Ag4Al2Y in I4/mmm, (211) surface by r2SCAN meta-GGA → work function φ 4.06 eV
Ga2Ge4Ir4Sr in I-42m by r2SCAN meta-GGA → modulus of rigidity (G) 88 GPa, Young's modulus (Y) 221 GPa
MoN16Pt7 in R-3 by r2SCAN meta-GGA → modulus of rigidity (G) 169 GPa, Young's modulus (Y) 426 GPa
Mo2O9Zn3 in P2_1/m by HSE06 hybrid DFT → computed smallest valence-to-conduction band separation at the same k-point 4.58 eV, computed SOC-corrected band gap 4.49 eV